DFT results

| Crystal | Case | Theory | ΔE_pot(t = 90.25 fs) [eV] | ΔE_pot(t = 108.13 fs) [eV] | ΔE_pot(t = 130.89 fs) [eV] | ΔE_pot(t = 155.18 fs) [eV] | ΔE_pot(t = 177.11 fs) [eV] | ΔE_pot(t = 205.31 fs) [eV] |
|---|---|---|---|---|---|---|---|---|
| (-111) surface of monoclinic HfO2, originally clean, then F-substituted (O replaced by 2 F, 1.5 per nm²) | recoil ejection of HfF from the surface, collective outward surface-normal recoil of 25.41 eV on HfF with its co-shared ligands, 6 Hf-O and 1 F-Hf substrate bonds, Hf 1.93 Å below the highest atom, 1.31 nm² cell, 0 K, one trajectory | r2SCAN molecular dynamics | 10.42 | 12.49 | 14.69 | 15.36 | 17.59 | 17.53 |